{"compound": "CaTe2O5", "space_group": "P21/c", "method": "an optimally tuned hybrid with spin-orbit coupling", "calculated energy gap [eV]": 5.70}
{"compound": "perovskite SrBiO3", "method": "HSE", "calculated energy gap [eV]": 1.39}